DFT results

formula, space group, case, method, remark, result
interstitial hydrogen in amorphous indium gallium zinc oxide (In:Ga:Zn = 1:3:6), -, "Fermi level at the conduction band edge, relative to ½H2", HSE06, "a learned potential made the glass; not checked against measurements; some of its traps are shallow in r2SCAN, and may ionise in a larger cell", "root-mean-square deviation of the formation energy from its site average, charge -1 0.43 eV"
a free-standing (001) film of 6 cation layers cut from monoclinic (P21/c) Hf0.5Zr0.5O2, -, "Hf and Zr in alternate planes, with 1 HCl taken up on each face per 27 Å² cell", one-shot HSE06 on r2SCAN+rVV10 orbitals and geometries, not checked against measurements, "surface energy per unit area (mean of both faces, relative to the crystal and free HCl at 0 K) 0.42 J m⁻²; excess energy over the bulk monoclinic (P21/c) polymorph and free HCl molecules at 0 K 117.8 meV per cation; ΔE_bulk of the parent phase relative to the m-phase (P21/c) 0.1 meV per cation; integral adsorption energy per HCl, starting from the uncovered film (negative for exothermic uptake) -1.856 eV"
ZnInGaO4, R3m, "As on Ga's site, ordered model, charge +2", HSE06, its small supercell probably lowers the symmetry, minimum principal value of the onsite force-constant tensor Φii of the arsenic atom 32.0 eV/Å²; intermediate principal on-site spring constant k_mid of arsenic 44.4 eV/Å²; on-site IFC of As (stiffest axis) 44.4 eV/Å²
otherwise H-covered Ge(001) with a (2×1) reconstruction, -, "reaction GeCl2(g) → GeCl2* (addition to dangling bonds; the Ge atom bridges the two sites) at the two atoms of one dimer (bare Ge and bare Ge), slab model with a 2.56 nm² lateral cell", RPBE//r2SCAN+rVV10, not checked against measurements, "reaction energy with the separated reactants as the zero of energy, to the product -0.49 eV"